First-principles data

Compound  Symmetry  Case  Theory  RMS displacement of Al along one axis at 298 K (r2SCAN) [Å]
orthorhombic Y<sub>2</sub>Au<sub>3</sub>Al<sub>5</sub>  Cmc2<sub>1</sub>  element: Al  r2SCAN, harmonic  0.091